DFT results

crystal  symmetry  functional  result
manganese  Cmcm  r2SCAN meta-GGA  Mn 3d partial density of states at the Fermi level per eV per Mn atom 0.40
YHfTiIr2  I-4m2, tetragonal  r2SCAN meta-GGA  Y 4d partial density of states at the Fermi level per eV per Y atom 1.11; Hf 5d partial density of states at the Fermi level per eV per Hf atom 0.81; Ti 3d partial density of states at the Fermi level per eV per Ti atom 1.22; Ir 5d partial density of states at the Fermi level per eV per Ir atom 0.20
Rh$_{2}$GdSi$_{2}$  I4/mmm  r2SCAN meta-GGA  Gd 5d partial density of states at the Fermi level per eV per Gd atom 0.35; Gd 4f partial density of states at the Fermi level per eV per Gd atom 0.020; Rh 4d partial density of states at the Fermi level per eV per Rh atom 0.24; Si 3p partial density of states at the Fermi level per eV per Si atom 0.13
SrCoGe2  Cmcm  r2SCAN meta-GGA  Sr 4d partial density of states at the Fermi level per eV per Sr atom 0.31; Co 3d partial density of states at the Fermi level per eV per Co atom 0.98; Ge 4s partial density of states at the Fermi level per eV per Ge atom 0.030; Ge 4p partial density of states at the Fermi level per eV per Ge atom 0.30
Cr$_{2}$BiGeO$_{8}$  Cmmm  r2SCAN+U  Bi 6s partial density of states at the Fermi level per eV per Bi atom 0.005; Bi 6p partial density of states at the Fermi level per eV per Bi atom 0.013; Cr 3d partial density of states at the Fermi level per eV per Cr atom 0.62; Ge 4s partial density of states at the Fermi level per eV per Ge atom 0.004; Ge 4p partial density of states at the Fermi level per eV per Ge atom 0.021; O 2p partial density of states at the Fermi level per eV per O atom 0.18
ordered W$_{0.25}$Mo$_{0.75}$  Cmcm  r2SCAN meta-GGA  W 5d partial density of states at the Fermi level per eV per W atom 0.34; Mo 4d partial density of states at the Fermi level per eV per Mo atom 0.45
Co$_{3}$Ni$_{3}$Te$_{8}$  R$\bar{3}$m  r2SCAN meta-GGA  Ni 3d partial density of states at the Fermi level per eV per Ni atom 0.45; Co 3d partial density of states at the Fermi level per eV per Co atom 0.45; Te 5s partial density of states at the Fermi level per eV per Te atom 0.009; Te 5p partial density of states at the Fermi level per eV per Te atom 0.35
Ru$_{2}$LaSi$_{2}$  I4/mmm  r2SCAN meta-GGA  La 5d partial density of states at the Fermi level per eV per La atom 0.47; La 4f partial density of states at the Fermi level per eV per La atom 0.059; Ru 4d partial density of states at the Fermi level per eV per Ru atom 0.38; Si 3p partial density of states at the Fermi level per eV per Si atom 0.18
cobalt monosilicide  P2$_{1}$/c  r2SCAN meta-GGA  Co 3d partial density of states at the Fermi level per eV per Co atom 0.15; Si 3p partial density of states at the Fermi level per eV per Si atom 0.028
ordered LaCu$_{2}$As$_{0.5}$P$_{1.5}$  P$\bar{4}$m2  r2SCAN meta-GGA  La 5d partial density of states at the Fermi level per eV per La atom 0.19; La 4f partial density of states at the Fermi level per eV per La atom 0.10; Cu 3d partial density of states at the Fermi level per eV per Cu atom 0.049; As 4s partial density of states at the Fermi level per eV per As atom 0.027; As 4p partial density of states at the Fermi level per eV per As atom 0.28; P 3p partial density of states at the Fermi level per eV per P atom 0.14
Ba$_{3}$Ge$_{2}$Sb$_{2}$  Immm  r2SCAN+rVV10  Ba 5d partial density of states at the Fermi level per eV per Ba atom 0.35; Ge 4s partial density of states at the Fermi level per eV per Ge atom 0.040; Ge 4p partial density of states at the Fermi level per eV per Ge atom 0.66; Sb 5s partial density of states at the Fermi level per eV per Sb atom 0.032; Sb 5p partial density of states at the Fermi level per eV per Sb atom 0.21
Sn$_{3}$In$_{3}$Mg  R$\bar{3}$  r2SCAN meta-GGA  In 5s partial density of states at the Fermi level per eV per In atom 0.15; In 5p partial density of states at the Fermi level per eV per In atom 0.31; Sn 5s partial density of states at the Fermi level per eV per Sn atom 0.089; Sn 5p partial density of states at the Fermi level per eV per Sn atom 0.48
PtMgCa$_{4}$  F$\bar{4}$3m  r2SCAN meta-GGA  Ca 3d partial density of states at the Fermi level per eV per Ca atom 0.55; Pt 5d partial density of states at the Fermi level per eV per Pt atom 0.093
LaAg3Al2  Cmcm  r2SCAN meta-GGA  La 5d partial density of states at the Fermi level per eV per La atom 0.98; La 4f partial density of states at the Fermi level per eV per La atom 0.10; Ag 4d partial density of states at the Fermi level per eV per Ag atom 0.056; Al 3p partial density of states at the Fermi level per eV per Al atom 0.39
HfVSe4  C2/m  r2SCAN+rVV10  Hf 5d partial density of states at the Fermi level per eV per Hf atom 0.064; V 3d partial density of states at the Fermi level per eV per V atom 0.54; Se 4p partial density of states at the Fermi level per eV per Se atom 0.22
Mn$_{6}$CaGe$_{6}$  Immm  r2SCAN meta-GGA  Ca 3d partial density of states at the Fermi level per eV per Ca atom 0.26; Mn 3d partial density of states at the Fermi level per eV per Mn atom 0.54; Ge 4s partial density of states at the Fermi level per eV per Ge atom 0.028; Ge 4p partial density of states at the Fermi level per eV per Ge atom 0.22